rev-vdW-DF2 run on H transfer to the surface, BHOC(CH3)(CHC(CH3)(O))* → BOC(CH3)(CHC(CH3)(O))* + H*, on Ru(0001) finished: B-H distance in the transition state (breaking bond) = 2.06 Å, magnitude of the transition state's imaginary frequency (rigid slab) = 328 cm-1, net Bader charge on the adsorbate in the transition state = -0.75 e, zero-point correction to the forward barrier = -0.06 eV
rev-vdW-DF2 run on BH2Cl* → BHCl* + H* on Mo(321) (remark: further bonds break past the saddle) finished: B-H distance in the transition state (breaking bond) = 1.64 Å, magnitude of the transition state's imaginary frequency (rigid slab) = 579 cm-1, net Bader charge on the adsorbate in the transition state = -1.08 e, zero-point correction to the forward barrier = -0.16 eV
rev-vdW-DF2 run on BH3* → BH2* + H* on W(110) finished: B-H distance in the transition state (breaking bond) = 1.72 Å, magnitude of the transition state's imaginary frequency (rigid slab) = 533 cm-1, net Bader charge on the adsorbate in the transition state = -0.86 e, zero-point correction to the forward barrier = -0.09 eV